Computed values

formula & system & functional & remark & initial-state O 1s core-level binding energy shift relative to the O average in the defect-free film [eV] & change in the atom's initial-state O 1s binding energy on introducing the defect [eV] \\
\hline
reduced-density amorphous InGaZnO4 (ρ = 5.53 g cm⁻³) & O atom (of a hydroxyl; neighbours Ga at 1.95 Å (which has 4 O), Zn at 2.19 Å (4 O), In at 2.39 Å (6 O); H at 0.972 Å; 0.97 Å from the defect) at interstitial H (charge -1; as a hydroxyl; nearest metals In at 2.5 Å, Ga at 2.5 Å, Ga at 2.6 Å, Zn at 2.6 Å and In at 3.1 Å) & DFT (r2SCAN) & not checked against measurements; a learned potential made the glass; metals trap two of the electrons, and in HSE06 such forms are almost never as stable as charge +1; includes a lasting rearrangement of the glass; without the cell's charged background, about 0.2 eV higher per unit of positive charge; with the core hole its sign may differ & 1.27 & 0.93 \\